Computed values

Q: What does r²SCAN give for cubic LiTlGe7 (P-43m, No. 215)?
A: The crystallographic density D_x is 5.77 g/cc, the energy relative to the most stable decomposition products is 146 meV/atom, the atomization energy per atom is 3.35 eV atom⁻¹ and the DOS(E_F) is 0.08 per eV per atom.